Calculated properties

crystal; space group; method; splitting of the top two valence bands [eV]
Na2Pb2(CO3)3; Amm2; DFT-r2SCAN; 0.46
C12H16N2O12; P-1; r²SCAN+rVV10; 0.05
C5H11F4N2P; P-1; r²SCAN+rVV10; 0.04
Li4Tm3YS8; R-3m; DFT-r2SCAN; 0.03
KAgBe2F6; C2/c; DFT-r2SCAN; 0.00
MgCO3; P321; DFT-r2SCAN; 0.00
RbNaY2Cl8; P2/m; r²SCAN+rVV10; 0.00
CaGeO3 perovskite; Pnma; DFT-r2SCAN; 0.00
C10H12Nd2O14; P-1; r²SCAN+rVV10; 0.34
K2Be2Si3O9; P21/c; DFT-r2SCAN; 0.00
Li4Ge5O12; P-1; DFT-r2SCAN; 0.00
K2Nd(NO3)5·2H2O; Fdd2; DFT-r2SCAN; 0.00